According to r2SCAN-D4//ωB97X-D3(BJ), the homogeneous gas reaction HfCl4 + H → HfCl3 + HCl (abstraction by H) (remark: the same calculation in ωB97M-V missed its lab check on transition metals' reaction enthalpies; strong spin-orbit coupling is left out) has a Δ_rH(298 K) of 71.6 kJ mol⁻¹.

At the PBE0-D3(BJ) level, the gas-phase reaction PMe3 + HF → PMe2F + CH4 shows a ΔH_rxn at 298 K of -57.3 kJ mol⁻¹ and an entropy of reaction, ΔS_rxn (T = 298 K, P = 1 bar) of 10 J/(mol K).

According to r2SCAN-D4//ωB97X-D3(BJ), the gas-phase silylation Al(CH3)2Cl + SiH2Cl2 → Al(SiHCl2)(CH3)2 + HCl (remark: not checked against measurements) has a Δ_rH(298 K) of 168.8 kJ mol⁻¹.

At the r2SCAN+rVV10//PBE0-D3(BJ) level, the gas-phase reaction CH3NC(CH3)NCH2 → CH3C(N)NCH2 + CH3 (remark: not checked against measurements) shows a Δ_rH(298 K) of 287.9 kJ mol⁻¹.

According to r2SCAN-D4//ωB97X-D3(BJ), the gas-phase oxidative addition RhCp(CO) + H2 → RhH2Cp(CO) (remark: the same calculation in ωB97M-V missed its lab check on transition metals' reaction enthalpies) has a Δ_rH(298 K) of -171.1 kJ mol⁻¹.

At the r2SCAN-D4//PBE0-D3(BJ) level, the gas-phase reaction Co(Me-amd)2 → Co + CH3NC(CH3)N(CH3)N(CH3)C(CH3)NCH3 (Me-amd: N,N'-dimethylacetamidinate) (remark: not checked against measurements; a ground state's spin is unsure) shows a Δ_rH(298 K) of 472.0 kJ mol⁻¹.

According to PW6B95-D3(BJ)//ωB97X-D3(BJ), the gas-phase reaction WCl5 + Si(OH)(OSiH3)3 → W(OSi(OSiH3)3)Cl4 + HCl (second reactant: a molecular model of a lone silanol; surface modeled: silica) (remark: not checked against measurements; strong spin-orbit coupling is left out) has a Δ_rH(298 K) of -55.5 kJ mol⁻¹.

At the ωB97M(2)//PBE0-D3(BJ) level, the gas-phase reaction RhF4 → RhF3 + F (remark: not checked against measurements) shows a Δ_rH(298 K) of 268.4 kJ mol⁻¹.

At the r2SCAN-D4//PBE0-D3(BJ) level, the gas-phase reaction SiCl3OC(CH3)(CHC(CH3)(O)) → CH3CCC(CH3)O + SiCl3OH (remark: not checked against measurements) shows a Δ_rH(298 K) of 156.4 kJ mol⁻¹.

At the ωB97M-V//PBE0-D3(BJ) level, the gas-phase reaction Zr(nPr)Cl3 → ZrHCl3 + propene (remark: not checked against measurements) shows a ΔH_rxn at 298 K of 129.4 kJ mol⁻¹, a reaction free energy at 298 K and 1 bar of 82 kJ mol⁻¹, a reaction free energy at 500 K and 1 bar of 47 kJ mol⁻¹ and a reaction free energy at 700 K and 1 bar of 13 kJ mol⁻¹.

According to CCSD(T)//ωB97X-D3(BJ), the reaction CuCl(g) + SiH2Cl2(g) → Cu(SiHCl2)(g) + HCl(g) (remark: not checked against measurements) has a Δ_rH(298 K) of 60.9 kJ mol⁻¹.

According to ωB97M(2)//PBE0-D3(BJ), the gas-phase reaction ZrEt4 → ZrHEt3 + C2H4 (remark: not checked against measurements) has a ΔH_rxn at 298 K of 115.9 kJ mol⁻¹.